## monoclinic HfO<sub>2</sub> (space group P2<sub>1</sub>/c, No. 14), calcium-titanium pair (Ca<sub>Hf</sub>–Ti<sub>Hf</sub>), charge -1, spin 1/2, about C1 symmetry, nucleus: Hf with 7 O at 2.02 to 2.28 Å, 2.15 Å from the atom with the most spin
HSE06 results
remark: this charge is never the stable one; the isotropic part lacks core polarization
isotropic hyperfine coupling constant of ¹⁷⁷Hf: -9.37 MHz
dipolar ¹⁷⁷Hf hyperfine coupling constant T (A∥ = a<sub>iso</sub> + 2T): 0.99 MHz